Computed values

| Crystal | Symmetry | System | Theory | Remark | Result |
|---|---|---|---|---|---|
| WPtGe | Pnma, No. 62 | - | OFR2 | - | density of states within about 0.4 eV of the Fermi level 0.619 states/eV per atom |
| AgFeS2 | P63/mmc | - | PBEsol+SOC | - | density of states within about 0.2 eV of the Fermi level 0.926 states/eV per atom; largest spin moment on one atom 0.899 μB; largest orbital moment on one atom, in size 0.146 μB |
| MgSnH6 | P312, No. 149 | - | DFT-HSE06 | - | volume 10 Å³ per atom |
| TaMoCo6 | I4mm, No. 107 | - | DFT-r2SCAN | - | reflectance at 589 nm 66.55 %; refractive index at 589 nm 4.849; extinction coefficient at 589 nm 4.876; refractive index at 193 nm 1.065; extinction coefficient at 193 nm 2.418 |
| C6H6IP | P2_1/m, No. 11 | - | SCAN | - | calculated smallest direct gap 3.137 eV |
| GdAu2ZnAl | Cmme | - | PBE+U | - | lattice constant a 6.147 Å; lattice constant b 6.175 Å; lattice constant c 10.63 Å |
| Fe2PtPd | Pmmm, No. 47 | - | EAM (force field) | - | shear modulus (Hill average) 57.69 GPa; Young's modulus (Hill average) 156.9 GPa; Poisson's ratio (Hill average) 0.360; longitudinal speed of sound in a polycrystal 4.475 km/s; transverse speed of sound in a polycrystal 2.091 km/s; elastic Debye temperature 298.1 K |
| C8H10P2 | P21/c | - | r2SCAN+D3(BJ) | doubtful: two programs disagree under rVV10 | lattice constant b 7.731 Å; lattice constant c 9.614 Å |
| Al6Si5 | R-3c, No. 167 | +2% strain applied along the [0001] axis | DFT-r2SCAN | - | volume 19 Å³ per atom |
| PdNi3GeSi3 | R3, No. 146 | - | DFT-r2SCAN | - | lattice constant a 6.458 Å; lattice constant c 8.205 Å; density 7.385 g/cm³; mean distance to the nearest neighbour 2.383 Å; shortest distance from Pd to its first shell of neighbours 2.482 Å; longest distance from Pd to its first shell of neighbours 2.884 Å |
| VHf4S4Se6 | P3m1, No. 156 | - | rev-vdW-DF2 | - | volume 23 Å³ per atom |
| Co2PtNi3 | P3m1, No. 156 | (0001) in-plane biaxial strain of -2.4% | EAM (force field) | - | volume 11 Å³ per atom |
| TaPtSi | Pnma, No. 62 | +1.5% (001) biaxial strain, out-of-plane dimension fixed | MACE-MPA-0 (machine-learned potential) | - | energy relative to the unstrained cell 11.83 meV/atom; mean in-plane stress, positive in tension 7.904 GPa |
| BaV2HfO6 | P4/mmm | - | DFT-PBEsol | - | volume 11 Å³ per atom |
| Mn3CrCoGe3 | P6_322, No. 182 | - | DFT-PBEsol | - | density of states within about 0.4 eV of the Fermi level 0.822 states/eV per atom; spin polarisation near the Fermi level -26.07 %; largest spin moment on one atom 2.909 μB |
| KMg4PAs2 | P4/mmm | - | MACE-MPA-0 (machine-learned potential) | - | energy of formation -0.6 eV per atom |
| MgZnGa2Al2O8 | Imm2 | -1.5% biaxial strain in the (001) plane, other dimensions held | DFT-PBEsol | - | median energy of the optical transitions 10.97 eV; energy relative to the unstrained cell 6.572 meV/atom; mean in-plane stress, positive in tension -6.721 GPa |
| SnFeH | Pmma, No. 51 | - | DFT-PBEsol | - | shear modulus (Hill average) 53.42 GPa; Young's modulus (Hill average) 139.6 GPa; Poisson's ratio (Hill average) 0.307; longitudinal speed of sound in a polycrystal 4.761 km/s; transverse speed of sound in a polycrystal 2.514 km/s; elastic Debye temperature 370.7 K |
| AgBSe2 | C2/c, No. 15 | - | DFT-HSE06 | - | volume 19 Å³ per atom |
| W2Pt2AlCu | P2_1/m, No. 11 | (001) in-plane biaxial strain of -2% | DFT-PBEsol | - | volume 14 Å³ per atom |
| Cu3P | Pm-3m, No. 221 | - | PBEsol+D3(BJ) | - | calculated band gap 0.3 eV |
| TaW6 | C2/m, No. 12 | - | DFT-r2SCAN | - | volume 16 Å³ per atom |
| YGaO3 | Pm-3m, No. 221 | - | BEEF-vdW | - | calculated band gap 2.8 eV |
| GaPbIO6 | P312 | - | GW (G0W0@HSE06) | - | calculated smallest direct gap 4.890 eV |